Within r2SCAN+U, TlCoOsO6 [P312] is found to have a formation energy from the elements of -1.07 eV/atom.
SrTeS3 [Pna2_1] was studied in r2SCAN+rVV10, where its formation energy from the elements equals -1.01 eV/atom.
YMg2Pd3 [P4/mmm] was studied in r2SCAN, where its formation energy from the elements equals -0.74 eV/atom.
Er3Cu4Sn4 [C2/m] was studied in r2SCAN, where its formation energy from the elements equals -0.54 eV/atom.
Zn6As5 [R-3c] was studied in r2SCAN, where its formation energy from the elements equals -0.16 eV/atom.
Cs3Sr(AsO4)2 [C2/m] was studied in r2SCAN, where its formation energy from the elements equals -1.93 eV/atom.
Sr2Pd4Ga3Ge [P-4m2] was studied in r2SCAN, where its formation energy from the elements equals -0.74 eV/atom.
Within r2SCAN, Cs2AmF6 [P-3m1] is found to have a formation energy from the elements of -3.38 eV/atom.
Within r2SCAN+rVV10, Na2AgPaCl8 [P2/m] is found to have a formation energy from the elements of -1.87 eV/atom.
Within r2SCAN, Y3Au2In4 [C2/m] is found to have a formation energy from the elements of -0.72 eV/atom.
Within r2SCAN, lithium lanthanum tetraphosphate [C2/c] is found to have a formation energy from the elements of -2.68 eV/atom.
Within r2SCAN+U, Ce2I3Cl2 [C2/m] is found to have a formation energy from the elements of -2.06 eV/atom.
Within r2SCAN, FePt6In [P4/mmm] is found to have a formation energy from the elements of -0.37 eV/atom.
Within r2SCAN, Sr2MgCu3Ga4 [P-4m2] is found to have a formation energy from the elements of -0.30 eV/atom.
LiTlOsBr6 [P-31c] was studied in r2SCAN+rVV10, where its formation energy from the elements equals -0.68 eV/atom.
Within r2SCAN, TiCoPt2 [P4/mmm] is found to have a formation energy from the elements of -0.76 eV/atom.